Calculated properties

Task: estimate the PBEsol on HSE06 geometries result for an iridium interstitial defect in baddeleyite-type HfO2 (charge +2, spin 1/2, about Ci symmetry, nucleus: Hf with 7 O at 2.04 to 2.23 Å, 7.03 Å from the atom with the most spin, mean of 2 alike).
Answer: net unpaired spin inside the atomic Voronoi polyhedron 0.001 electrons